cadmium germanium diphosphide chalcopyrite by r²SCAN with spin-orbit coupling -> spin splitting at the valence edge in r2SCAN 0.000 meV, linear coefficient of the valence edge's spin splitting in r2SCAN 0.03 eV Å, share of Rashba's pattern in the valence edge's spins in r2SCAN 0.00 %, spin splitting at the conduction edge in r2SCAN 0.000 meV, linear coefficient of the conduction edge's spin splitting in r2SCAN 0.03 eV Å
zinc telluride (R3m) by r²SCAN with spin-orbit coupling -> spin splitting at the valence edge in r2SCAN 0.000 meV, linear coefficient of the valence edge's spin splitting in r2SCAN 0.00 eV Å, share of Rashba's pattern in the valence edge's spins in r2SCAN 0.00 %, spin splitting at the conduction edge in r2SCAN 0.000 meV, linear coefficient of the conduction edge's spin splitting in r2SCAN 0.03 eV Å